First-principles data

crystal; symmetry; case; method; remark; result
Pb3MgS2Se2; Pmm2, #25; -; HISS; -; cell volume per atom 25.8 A^3/atom
ZnHgSeTe; Cc, #9; -; AK13; doubtful; "one-third of the trace of the high-frequency dielectric tensor 8.256; n_∞ (orientational average) 2.873"
V3O4; I4/mmm; on the lattice of Ti3O4; rVV10; doubtful; net magnetic moment μ 0.20 μB per atom
MgBeZn2Se4 (magnesium beryllium zinc selenide); P3m1, #156; -; r²SCAN; -; heat of formation -0.97 eV atom⁻¹